Calculated properties

When a free-standing ZrO2 slab (parent phase: tetragonal P42/nmc, orientation: (001), cation layers: 6) (Miller indices referred to a 3.6 × 3.6 × 5.2 Å cell, clean surface) is calculated with PBEsol on r2SCAN+rVV10 geometries (remark: not checked against measurements; it may have no barrier to the lower form; only metastable), the surface energy γ (mean of both faces) is 1.35 J/m^2, the relative energy ΔE referenced to monoclinic P21/c bulk is 442.6 meV per cation and the absolute difference in E_vac between the top and bottom surfaces is 0.00 eV. When a free-standing rutile (P42/mnm) SnO2(110) slab with 4 cation layers (2×1 supercell, 2 HF adsorbed on each surface per 43 Å² cell) is calculated with LDA on r2SCAN+rVV10 geometries (remark: not checked against measurements), the surface energy γ (mean of both faces, relative to the crystal and free HF at 0 K) is -0.32 J/m^2, the energy relative to bulk rutile (P42/mnm) and isolated HF at 0 K is -105.8 meV per cation and the total-energy change on adsorption per HF added to the pristine slab (negative if stabilizing) is -2.229 eV.